formula	space group	case	functional	remark	result
La2ZnIrO6	R-3	Mössbauer signal from 193Ir nuclei	DFT (r2SCAN)	-	Ir Mössbauer ΔE<sub>Q</sub> -4.44 mm/s; electric field gradient V<sub>zz</sub> at Ir -26.4 ×10²¹ V/m²; EFG asymmetry (Ir) 0.76
P4/nmm BiOCl(001) on I4/mmm Ba2ZrO4(001)	-	-	r2SCAN+rVV10 with HSE06 band edges	this method missed its lab check	electron barrier from the substrate into the film -4.57 eV